First-principles data

| Crystal | Case | Theory | Remark | Result |
|---|---|---|---|---|
| atomically rough fcc Al(100) (Al adatoms on random lattice sites, θ = 0.5 ML) | mean of 2 samples, 128 Å² surface cell | PBEsol + Boltzmann transport | the same calculation in r2SCAN missed its lab check | 1 - p (0 for a specular surface) 0.620; one surface's contribution to (ρ − ρ0)d in a thick film 6.56 μΩ cm nm |
| Si-terminated (111) face of cubic fluorite-type NiSi2 with an isolated Cl adatom in each surface cell | cut with its top layer 0.78 Å above the next (Ni) layer, 151 Å² surface cell | r²SCAN + Boltzmann transport | this method missed its lab check on pure metals | 1 - p (0 for a specular surface) 0.539; one surface's contribution to (ρ − ρ0)d in a thick film 16.33 μΩ cm nm; non-specular (diffuse) scattering cross section per defect 6.5 Å²; increase in ρt over the clean surface, normalized to 1 defect per nm² 1.98 μΩ cm nm |
| bcc W(110) capped with a thin melt-quenched TiN layer | layer of 44 atoms per nm², mean of 2 samples, 114 Å² surface cell | PBEsol with spin–orbit coupling + Boltzmann transport | the same calculation in r2SCAN missed its lab check; a learned potential made the layer; so thin a layer can crystallize, which makes the result depend on the cell | 1 - p (0 for a specular surface) 0.689; surface-scattering contribution to the resistivity–thickness product per surface, thick-film limit, averaged over current directions 10.86 μΩ cm nm; surface-scattering contribution to the resistivity–thickness product per surface, thick-film limit, current along [001] 12.80 μΩ cm nm; surface-scattering contribution to the resistivity–thickness product per surface, thick-film limit, current along [1-10] 8.92 μΩ cm nm |
| fcc Cu(100) slab with one F adsorbate atom per surface supercell | 102 Å² surface cell | r²SCAN + Boltzmann transport | this method missed its lab check | 1 - p (0 for a specular surface) 0.163; one surface's contribution to (ρ − ρ0)d in a thick film 1.86 μΩ cm nm; non-specular (diffuse) scattering cross section per defect 16.0 Å²; increase in ρt over the clean surface, normalized to 1 defect per nm² 1.82 μΩ cm nm |
| Al-terminated L12 Al3Sc(100) with one adsorbed Cl atom per cell | 134 Å² surface cell | r²SCAN + Boltzmann transport | this method missed its lab check on pure metals | 1 - p (0 for a specular surface) 0.148; one surface's contribution to (ρ − ρ0)d in a thick film 3.98 μΩ cm nm; non-specular (diffuse) scattering cross section per defect 17.3 Å²; increase in ρt over the clean surface, normalized to 1 defect per nm² 4.65 μΩ cm nm |
| MnP-type NiSi(010) with 7.9 F atoms per nm², deposited at random and annealed | mean of 2 samples, 114 Å² surface cell | PBEsol + Boltzmann transport | the same calculation in r2SCAN missed its lab check on pure metals | 1 - p (0 for a specular surface) 0.778; surface-scattering contribution to the resistivity–thickness product per surface, thick-film limit, averaged over current directions 16.91 μΩ cm nm; surface-scattering contribution to the resistivity–thickness product per surface, thick-film limit, current along [100] 13.29 μΩ cm nm; surface-scattering contribution to the resistivity–thickness product per surface, thick-film limit, current along [001] 20.52 μΩ cm nm |
| fcc Ir(100) slab with one O adsorbate atom per surface supercell | 118 Å² surface cell | LAK + Boltzmann transport | the same calculation in r2SCAN missed its lab check | 1 - p (0 for a specular surface) 0.442; one surface's contribution to (ρ − ρ0)d in a thick film 3.32 μΩ cm nm; non-specular (diffuse) scattering cross section per defect 20.8 Å²; increase in ρt over the clean surface, normalized to 1 defect per nm² 1.56 μΩ cm nm |
| Cl-adsorbed Ru2Al3(110) surface in the Os2Al3 structure, 1 Cl atom per cell | 155 Å² surface cell | r²SCAN + Boltzmann transport | this method missed its lab check on pure metals | 1 - p (0 for a specular surface) 0.527; surface-scattering contribution to the resistivity–thickness product per surface, thick-film limit, averaged over current directions 26.87 μΩ cm nm; surface-scattering contribution to the resistivity–thickness product per surface, thick-film limit, current along [1-10] 18.50 μΩ cm nm; surface-scattering contribution to the resistivity–thickness product per surface, thick-film limit, current along [001] 35.22 μΩ cm nm; non-specular (diffuse) scattering cross section per defect 16.9 Å²; increase in ρt over the clean surface, normalized to 1 defect per nm² 8.62 μΩ cm nm |
| bcc W(100) with 8.1 F atoms per nm², deposited at random and annealed | mean of 2 samples, 161 Å² surface cell | PBEsol with spin–orbit coupling + Boltzmann transport | the same calculation in r2SCAN missed its lab check; the bare face reconstructs in this cell | 1 - p (0 for a specular surface) 0.676; one surface's contribution to (ρ − ρ0)d in a thick film 13.66 μΩ cm nm |
| Cu-terminated C2/m CuAl(100) with a flat, clean surface | cut with its top layer 0.14 Å above the next (Al) layer, primitive surface cell, cell with β = 125° | LAK + Boltzmann transport | the same calculation in r2SCAN missed its lab check on pure metals | 1 - p (0 for a specular surface) 0.253; surface-scattering contribution to the resistivity–thickness product per surface, thick-film limit, averaged over current directions 5.19 μΩ cm nm; surface-scattering contribution to the resistivity–thickness product per surface, thick-film limit, current along [010] 3.55 μΩ cm nm; surface-scattering contribution to the resistivity–thickness product per surface, thick-film limit, current along [001] 6.80 μΩ cm nm; diffuse fraction (1 − p) for the unrelaxed atomic positions, 0 for mirror-like reflection 0.291; dρ/d(1/t) per surface in the thick-film limit for specularity parameter p = 0 20.48 μΩ cm nm |
| Al-terminated θ-CuAl2(110) roughened by 0.75 monolayer of its own atoms on random lattice sites | mean of 2 samples, cut with its top layer 1.35 Å above the next (Al) layer, termination variant 1, 163 Å² surface cell | LAK + Boltzmann transport | the same calculation in r2SCAN missed its lab check on pure metals | 1 - p (0 for a specular surface) 0.872; surface-scattering contribution to the resistivity–thickness product per surface, thick-film limit, averaged over current directions 11.72 μΩ cm nm; surface-scattering contribution to the resistivity–thickness product per surface, thick-film limit, current along [001] 10.95 μΩ cm nm; surface-scattering contribution to the resistivity–thickness product per surface, thick-film limit, current along [1-10] 12.49 μΩ cm nm |
| hcp Ru(0001) dosed at random with O to 7.9 atoms/nm² and then annealed | mean of 2 samples, 101 Å² surface cell | LAK + Boltzmann transport | the same calculation in r2SCAN missed its lab check | 1 - p (0 for a specular surface) 0.779; one surface's contribution to (ρ − ρ0)d in a thick film 5.59 μΩ cm nm |
| clean, flat bcc Mo(110) surface | primitive surface cell | PBEsol + Boltzmann transport | the same calculation in r2SCAN missed its lab check | 1 - p (0 for a specular surface) 0.106; surface-scattering contribution to the resistivity–thickness product per surface, thick-film limit, averaged over current directions 1.08 μΩ cm nm; surface-scattering contribution to the resistivity–thickness product per surface, thick-film limit, current along [001] 1.33 μΩ cm nm; surface-scattering contribution to the resistivity–thickness product per surface, thick-film limit, current along [1-10] 0.84 μΩ cm nm; diffuse fraction (1 − p) for the unrelaxed atomic positions, 0 for mirror-like reflection 0.111; dρ/d(1/t) per surface in the thick-film limit for specularity parameter p = 0 10.25 μΩ cm nm |
| fluorite PtAl2(110) with one adsorbed Cl atom per cell | 148 Å² surface cell | PBEsol with spin–orbit coupling + Boltzmann transport | the same calculation in r2SCAN missed its lab check on pure metals | 1 - p (0 for a specular surface) 0.435; surface-scattering contribution to the resistivity–thickness product per surface, thick-film limit, averaged over current directions 6.72 μΩ cm nm; surface-scattering contribution to the resistivity–thickness product per surface, thick-film limit, current along [1-10] 5.68 μΩ cm nm; surface-scattering contribution to the resistivity–thickness product per surface, thick-film limit, current along [001] 7.77 μΩ cm nm; non-specular (diffuse) scattering cross section per defect 13.7 Å²; increase in ρt over the clean surface, normalized to 1 defect per nm² 2.12 μΩ cm nm |
| I4/mmm Pt2Si(112) roughened by a half-monolayer strip of its own atoms between two straight steps | steps about 11.2 Å apart, 91 Å² surface cell | PBEsol + Boltzmann transport | the same calculation in r2SCAN missed its lab check on pure metals | 1 - p (0 for a specular surface) 0.894; surface-scattering contribution to the resistivity–thickness product per surface, thick-film limit, averaged over current directions 26.97 μΩ cm nm; thickness times the resistivity added by one surface of a thick film, for [11-1] current running along the steps 20.05 μΩ cm nm; Δρ·d per surface (thick-film limit, current along [1-10], across the steps) 33.85 μΩ cm nm |
| fcc copper (110) surface beneath a thin melt-quenched layer of SiO2 | layer of 39 atoms per nm², mean of 2 samples, 108 Å² surface cell | LAK + Boltzmann transport | the same calculation in r2SCAN missed its lab check; a learned potential made the layer | 1 - p (0 for a specular surface) 0.358; surface-scattering contribution to the resistivity–thickness product per surface, thick-film limit, averaged over current directions 4.72 μΩ cm nm; surface-scattering contribution to the resistivity–thickness product per surface, thick-film limit, current along [1-10] 4.48 μΩ cm nm; surface-scattering contribution to the resistivity–thickness product per surface, thick-film limit, current along [001] 4.96 μΩ cm nm |